First-principles data

* gas-phase reaction Ti(SiCl3)(NMe2)3 → Ti(NMe2)3 + SiCl3: a collision-limit estimate on CCSD(T)//PBE0-D3(BJ) (remark: not checked against measurements) log10 of an upper bound on the high-pressure rate constant in s⁻¹ (200 °C) -13.9, log10 of an upper bound on the high-pressure rate constant in s⁻¹ (300 °C) -8.0, log10 of an upper bound on the high-pressure rate constant in s⁻¹ (400 °C) -3.8
* gas-phase reaction Si(NEt2)4 → Si(NEt2)3 + NEt2: a collision-limit estimate on ωB97M(2)//PBE0-D3(BJ) (remark: not checked against measurements) log10 of an upper bound on the high-pressure rate constant in s⁻¹ (200 °C) -23.5, log10 of an upper bound on the high-pressure rate constant in s⁻¹ (300 °C) -15.6, log10 of an upper bound on the high-pressure rate constant in s⁻¹ (400 °C) -10.1